{"compound": "Al1 Ni3", "space_group": "Pm-3m", "system": "C(i) center, C at its preferred site, with 6 Ni in its coordination shell", "method": "r²SCAN", "remark": "run without spin, though r2SCAN would give the crystal moments", "shortest C-Ni interatomic distance [Å]": 1.84, "d(C–nearest ideal Ni site) [Å]": 1.76}
{"compound": "Ni3Si", "space_group": "Pm-3m", "system": "C trapped at a vacancy of Ni, C next to 5 Ni", "method": "r²SCAN", "shortest C-Ni interatomic distance [Å]": 1.78, "off-center displacement of C from the vacancy at the nearest ideal Ni site [Å]": 1.56}
{"compound": "interstitially dissolved C at the Σ3 (111)[1-10] symmetric tilt grain boundary in CsCl-type NiAl", "system": "7.04 solute atoms/nm²", "method": "r²SCAN", "d_min(C-Ni) [Å]": 1.86, "d_min(C-Al) [Å]": 2.03, "QTAIM (Bader) atomic charge of the C solute [e]": -2.29, "normal expansion relative to the clean grain boundary [Å]": 0.20}
{"compound": "Ni2Si", "space_group": "Pnma", "system": "C migration by the interstitial mechanism, at the highest saddle for diffusion within the (100) plane, C next to 4 Ni and 2 Si", "method": "r²SCAN", "shortest C-Ni interatomic distance [Å]": 1.80, "shortest C-Si interatomic distance [Å]": 1.80, "d(C–nearest ideal Si site) [Å]": 1.35, "jump length of C [Å]": 1.95}
{"compound": "Ni", "space_group": "Fm-3m", "system": "C migration by the interstitial mechanism, ferromagnetic, at the highest saddle for diffusion in three dimensions, C next to 4 Ni", "method": "RPBE", "shortest C-Ni interatomic distance [Å]": 1.75, "d(C–nearest ideal Ni site) [Å]": 1.54, "jump length of C [Å]": 2.51}